Simulation summary

ordered W0.75Mo0.25S2, two-dimensional (2D) nanosheet | HSE06@PBE | electron affinity χ: 3.54 eV
GaNbS2Se2, sheet | r²SCAN (remark: doubtful) | electron affinity χ: 5.36 eV
Mo2S3Se, sheet | AM05 (remark: doubtful) | electron affinity χ: 3.89 eV
Al6SSe5, two-dimensional (2D) nanosheet, biaxially strained in plane by +0.5% | LDA | electron affinity χ: 3.99 eV
SSbScSeTe, two-dimensional (2D) nanosheet | GGA-PBE (remark: doubtful) | electron affinity χ: 4.68 eV
PtSeTe, two-dimensional (2D) nanosheet | HSE (remark: doubtful) | electron affinity χ: 4.52 eV
InSbTe3, two-dimensional (2D) nanosheet, keeping the BiSbTe3 lattice | GGA-PBEsol (remark: doubtful) | electron affinity χ: 4.63 eV
Hf3TiSe8, sheet, +1% uniaxial strain in its plane, at right angles to a shortest lattice vector, other dimensions held | rev-vdW-DF2 | electron affinity χ: 5.38 eV
HfO2, sheet | r²SCAN | electron affinity χ: 2.84 eV
WTeSe, sheet, +0.75% biaxial strain in its plane | GGA-PBE | electron affinity χ: 3.62 eV
CrHg2O4, two-dimensional (2D) nanosheet | GGA-PBE | electron affinity χ: 5.73 eV
MgI2, sheet | HSE06@PBE | electron affinity χ: 2.33 eV
SnS2 (tin disulfide), two-dimensional (2D) nanosheet, uniaxially strained by +4% along a shortest lattice vector, transverse dimensions unchanged | GGA-PBE | electron affinity χ: 5.50 eV
SnSe (tin selenide), two-dimensional (2D) nanosheet, biaxially strained in plane by +2% | GGA-PBEsol | electron affinity χ: 3.59 eV
ordered InSe0.5S0.5, two-dimensional (2D) nanosheet | GGA-PBEsol (remark: doubtful) | electron affinity χ: 4.44 eV
BiSbTe3, two-dimensional (2D) nanosheet | r²SCAN (remark: doubtful) | electron affinity χ: 4.38 eV
CdTeMoO6, sheet | HSE06@PBE | electron affinity χ: 4.05 eV
GeO (germanium monoxide), two-dimensional (2D) nanosheet | GGA-PBEsol | electron affinity χ: 3.48 eV
ordered W0.5Mo0.5O3, two-dimensional (2D) nanosheet, uniaxially strained by +1.2% along a shortest lattice vector | PW91 (remark: doubtful) | electron affinity χ: 7.02 eV
Bi2InSbSe6, two-dimensional (2D) nanosheet | GGA-PBEsol (remark: doubtful) | electron affinity χ: 5.06 eV
GeSe (germanium selenide), two-dimensional (2D) nanosheet, biaxially strained in plane by +1.6% | MS2 | electron affinity χ: 3.43 eV
ZrSe2 (zirconium diselenide), two-dimensional (2D) nanosheet, keeping the PtSe2 lattice | HSE | electron affinity χ: 5.06 eV
As2S3 (arsenic trisulfide), two-dimensional (2D) nanosheet, uniaxial ΔL/L_0 = +1% along the in-plane direction orthogonal to a shortest lattice vector | HSE06@PBE | electron affinity χ: 3.04 eV
ordered SnS1.25Se0.75, two-dimensional (2D) nanosheet, uniaxial ΔL/L_0 = -0.5% along the in-plane direction orthogonal to a shortest lattice vector | LDA (remark: doubtful) | electron affinity χ: 5.36 eV
SnGeBi4Te8, sheet | HSE06@PBE | electron affinity χ: 4.17 eV
Sb2Se2Te, two-dimensional (2D) nanosheet, biaxially strained in plane by -1.5% | GGA-PBE | electron affinity χ: 4.57 eV
ordered W0.5Mo0.5S2, two-dimensional (2D) nanosheet | SCAN | electron affinity χ: 4.32 eV
ScAsSe2Te, sheet | WC (remark: doubtful) | electron affinity χ: 5.07 eV
InS3Sb, two-dimensional (2D) nanosheet, keeping the BiSbS3 lattice | GGA-PBEsol | electron affinity χ: 4.69 eV
Hf2S6Ti, two-dimensional (2D) nanosheet, biaxially strained in plane by -0.75% | GGA-PBE | electron affinity χ: 5.78 eV
Bi4Sb2Te9, sheet | r²SCAN+D3(BJ) (remark: doubtful) | electron affinity χ: 4.24 eV
PtS4Se2Sn2, two-dimensional (2D) nanosheet | HSE06@PBE | electron affinity χ: 4.65 eV